crystal & symmetry & case & theory & remark & work function Φ [eV] & measured \\
\hline
Rh-Co compound RhCo$_{2}$ & Immm & (010) facet, t$_{film}$ = 9.0 Å & PBE & - & 4.7 & - \\
rock-salt HfN (001) & Fm-3m & t$_{film}$ = 13.5 Å & PBEsol & - & 2.3 & HfN (Fm-3m): work function 3.7 eV \\
ordered W$_{0.5}$Mo$_{1.5}$N (100) & Imm2 & t$_{film}$ = 4.2 Å & PBEsol & - & 4.0 & - \\
testibiopalladite (PdSbTe) & - & (001) facet, t$_{film}$ = 10.0 Å & PBE & - & 4.5 & - \\
titanium vanadium oxide (TiVO$_{4}$) & Cmmm & (010) facet, t$_{film}$ = 6.5 Å & PBEsol & - & 5.2 & - \\
VIr3 & I4/mmm & (100) surface, 7.6 Å film & optB88-vdW & - & 4.6 & - \\
Co-Fe compound CoFe & - & film with its surfaces parallel to the (010) planes, t$_{film}$ ≈ 8 Å, surface ∥ parent {110}_cubic, outermost Fe → Al & PBEsol & - & 4.8 & - \\
ordered Ta$_{0.5}$Nb$_{0.5}$C (11-20) & P-6m2 & t$_{film}$ = 4.6 Å & PBE & - & 3.9 & - \\
K-La-Al compound KLaAl$_{8}$ & C2/m & (010) facet, t$_{film}$ = 6.6 Å & PBE & - & 3.7 & - \\
copper arsenide (Cu$_{2}$As) & P4/nmm & (001) facet, t$_{film}$ = 17.8 Å & PBE & - & 4.7 & - \\
osbornite (TiN) & - & (110) facet, t$_{film}$ = 7.4 Å & PBE & - & 3.0 & TiN (Fm-3m): work function 3.74 eV \\
tetrataenite (NiFe) & - & (101) facet, t$_{film}$ = 12.1 Å & RPBE & - & 4.6 & - \\
Ge & P63/mmc & (0001) surface, 17.4 Å film & WC & - & 4.1 & Ge (diamond, Fd-3m): work function 5 eV \\
Sr-Pd-Cd-Ga compound SrPdCdGa$_{2}$ & P4/nmm & (110) facet, t$_{film}$ = 8.8 Å & PBE+rVV10L & - & 3.6 & - \\
NiPb3P4 & I-42m & (100) surface, 8.9 Å film & PBE & doubtful & 4.2 & - \\
Cd2SSe & P4/mmm & (110) surface, 8.3 Å film & PBEsol & - & 5.1 & - \\